1. ZrSiO4 (P63mc): HSE06+BSE binding energy Eb of the lowest-energy direct exciton 1.633 eV, excitation energy of the lowest-lying bright excitonic state 4.931 eV, BSE refractive index at 589 nm 1.601; vs experiment: ZrSiO4 (zircon, I41/amd): refractive index = 1.92 (visible light)
2. BeO2 (Pa-3), +2% biaxial strain in the (001) plane: HSE06+BSE binding energy Eb of the lowest-energy direct exciton 1.922 eV, BSE refractive index at 589 nm 1.907
3. RbCa2Cl5 (Immm, orthorhombic): HSE06+BSE binding energy Eb of the lowest-energy direct exciton 0.777 eV, excitation energy of the lowest-lying bright excitonic state 5.372 eV, BSE refractive index at 589 nm 1.807
4. MgCN2 (R-3m), -2% biaxial strain in the (0001) plane: G0W0+BSE binding energy Eb of the lowest-energy direct exciton 1.726 eV, BSE refractive index at 589 nm 1.835
5. BaLuO6Br (P312, trigonal): HSE06+BSE (remark: doubtful) binding energy Eb of the lowest-energy direct exciton 1.347 eV
6. RaS2 (C2/c, monoclinic), +1.6% isotropic strain within the (001) plane: HSE06+BSE binding energy Eb of the lowest-energy direct exciton 0.837 eV
7. RaB2H6 (R3m, rhombohedral): HSE06+BSE binding energy Eb of the lowest-energy direct exciton 1.036 eV, excitation energy of the lowest-lying bright excitonic state 3.974 eV, BSE refractive index at 589 nm 1.923
8. BaPbBO3Br (P3, trigonal), -2.4% isotropic strain within the (0001) plane: HSE06+BSE binding energy Eb of the lowest-energy direct exciton 1.121 eV, excitation energy of the lowest-lying bright excitonic state 4.310 eV, BSE refractive index at 589 nm 1.998
9. YVO4 (P4/nbm, tetragonal): HSE06+BSE binding energy Eb of the lowest-energy direct exciton 1.188 eV
10. BaAlGaB2O7 (R3, rhombohedral), ε_[11-20] = +1.2%, uniaxial: HSE06+BSE binding energy Eb of the lowest-energy direct exciton 1.336 eV, excitation energy of the lowest-lying bright excitonic state 4.793 eV, BSE refractive index at 589 nm 1.672
11. InVO4-I: HSE06+BSE binding energy Eb of the lowest-energy direct exciton 1.663 eV, excitation energy of the lowest-lying bright excitonic state 3.711 eV, BSE refractive index at 589 nm 2.061
12. ScAl5N6 (P31m, trigonal): HSE06+BSE binding energy Eb of the lowest-energy direct exciton 0.408 eV, excitation energy of the lowest-lying bright excitonic state 4.807 eV, BSE refractive index at 589 nm 2.273
13. Si3H12GaN (R3m, rhombohedral): HSE06+BSE binding energy Eb of the lowest-energy direct exciton 1.250 eV, excitation energy of the lowest-lying bright excitonic state 4.785 eV, BSE refractive index at 589 nm 1.845
14. Lu2Si2O7 (Fd-3m, cubic): HSE06+BSE (remark: doubtful) binding energy Eb of the lowest-energy direct exciton 1.312 eV, excitation energy of the lowest-lying bright excitonic state 5.964 eV, BSE refractive index at 589 nm 1.941; vs experiment: Lu2Si2O7 (C2/m): refractive index = 1.74 (Ce-doped)
15. TiO2-II (Pbcn, orthorhombic): HSE06+BSE binding energy Eb of the lowest-energy direct exciton 0.439 eV, excitation energy of the lowest-lying bright excitonic state 3.787 eV, BSE refractive index at 589 nm 2.652; vs experiment: TiO2 (anatase, I41/amd): refractive index = 2.52 (powder, pigment); TiO2 (rutile, P42/mnm): exciton binding energy = 4 meV (1.6 K, approximate, 1s exciton peak below main edge, wavelength-modulated optical absorption)
16. K4IClBr2 (I-4): G0W0+BSE binding energy Eb of the lowest-energy direct exciton 1.306 eV, excitation energy of the lowest-lying bright excitonic state 5.527 eV, BSE refractive index at 589 nm 1.527